Simulation summary

We ran r2SCAN on HSE06 geometries on a vacant In site adjacent to a Zn dopant on an In site (Vac(In)–Zn(In)) in bixbyite In2O3 (charge -1, spin 1/2, on the In site with 6 O at a mean 2.18 Å and the In site with 6 O at a mean 2.19 Å, about C1 symmetry, nucleus: In with 6 O at 2.14 to 2.35 Å, 3.21 Å from the atom with the most spin) (remark: the isotropic part lacks core polarization) and found that its Fermi contact hyperfine parameter a of ¹¹⁵In is -48.3 MHz and its anisotropic ¹¹⁵In hyperfine interaction constant b (A∥ = a + 2b) is -0.88 MHz.
When the rupture of the Si–O bond of Si(NHSiH3)2(OH)-OSiH3 (a model cluster for silicon oxynitride) by a water molecule with the aid of H3PO4 in aqueous solution (3 additional explicit H₂O, etchant at 1 mol L⁻¹, associative reaction path) is calculated with PBE0-D3(BJ)/SMD//B3LYP-D4 (remark: this method missed its lab check; the change with temperature is unreliable), the log10 of the pseudo-first-order Eyring rate constant per bond in s⁻¹ at 80 °C and 1 mol/L etchant is 1.2 and the log10 of the pseudo-first-order Eyring rate constant per bond in s⁻¹ at 160 °C and 1 mol/L etchant is 1.3.
When an O atom (bonded to 4 Hf at 2.11 to 2.33 Å; 6.0 Å into the amorphous HfO2 from the interface) in a stack of amorphous HfO2/amorphous InGa3Zn2O8 heterostructure is calculated with PBEsol ΔSCF on HSE06 geometries (remark: atoms' shifts narrowly missed their lab check; one small model of the interface; includes this model's interface dipole), the oxygen 1s binding energy minus its average over the interior of the amorphous InGa3Zn2O8 layer is -0.97 eV, the initial-state contribution to the O 1s core-level shift relative to the mean line inside the amorphous InGa3Zn2O8 is -0.97 eV and the O 1s final-state shift vs. the mean BE inside the a-InGa3Zn2O8 layer is 0.00 eV.
When the gas-phase reaction Hf(NMe2)3(NEtMe) → Hf(NHMe)(NMe2)3 + C2H4 is calculated with ωB97M-V//PBE0-D3(BJ) (remark: not checked against measurements), the ΔH(298 K) of reaction is 86.5 kJ mol⁻¹, the free energy change ΔG for the reaction at 298 K, 1 bar is 33 kJ mol⁻¹, the free energy change ΔG for the reaction at 500 K, 1 bar is -4 kJ mol⁻¹ and the free energy change ΔG for the reaction at 700 K, 1 bar is -40 kJ mol⁻¹.